Simulation summary

crystal, space group, method, result
monoclinic Ca7CuNi12O32, "Cm, #8", r2SCAN+U, volume 10.9 Å³ per atom
rhombohedral Lu15Bi16ZrO48 (01-12) surface, "R3, #146", r2SCAN, surface energy 0.63 J/m²
rhombohedral ordered Hf0.5Zr0.5N, "R-3m, #166", r2SCAN, volume 11.8 Å³ per atom
orthorhombic Sr(N3)2, "Fddd, #70", HSE06, calculated least direct gap 5.04 eV; calculated band gap with spin-orbit coupling 4.97 eV